Computed values

Formula, Symmetry, Method, Elastic tensor component C44 [GPa], Elastic tensor component C55 [GPa], Elastic tensor component C66 [GPa]
orthorhombic Ba2 Cr3 O7 Y1, Pmmm, r2SCAN+U, 79.7, 58.3, 106